First-principles data

Compound & Space group & Theory & Static dielectric constant \\
\hline
NiNa2C6 & P4/mmm & HSE & 7.7 \\
NbNiSbO6 & P-421m & r²SCAN+U, with HSE06's ε∞ & 72.1 \\
MoTiCdO6 & P3 & r²SCANh & 24.1 \\
CaSr3O4 & Pm-3m & r²SCAN & 39.4 \\
Sn3SrS4 & R3 & r²SCANh & 16.0 \\
NaCuMgTiO4 & P21/m & r²SCAN+U & 36.3 \\
ZrWO5 & P-1 & r²SCANh & 32.0 \\
LaAlTiSnO6 & R3 & r²SCANh & 52.6 \\
Y2Be2SiO7 & P-421m & r²SCAN & 10.7 \\
BiB2S4 & P4/nnc & r²SCAN & 14.8 \\
BeSr2Si2O7 & P-421m & r²SCAN & 7.5 \\
InSi2P & P21 & r²SCAN+rVV10 & 13.9 \\